DFT results

gaseous ZrCl3(hfac)⁻, doublet, anion of: trichloro(hexafluoroacetylacetonato)zirconium; ωB97X-D3(BJ); Hirshfeld charge on Zr: 0.65 e; least positive Hirshfeld partial charge among the chlorine atoms: -0.32 e; highest q$_{Hirshfeld}$ among the Cl atoms: -0.27 e; hfac ligand Hirshfeld charge: -0.78 e; Hirshfeld spin population ρ$_{spin}$(Zr): 0.05; spin population (Hirshfeld) of each chlorine atom: 0.01
gaseous ZrCl3(dmae), name: trichloro(2-dimethylaminoethoxo)zirconium; ωB97X-D3(BJ); Hirshfeld charge on Zr: 0.61 e; least positive Hirshfeld partial charge among the chlorine atoms: -0.23 e; highest q$_{Hirshfeld}$ among the Cl atoms: -0.21 e; Hirshfeld charge on the 2-dimethylaminoethoxo ligand: 0.05 e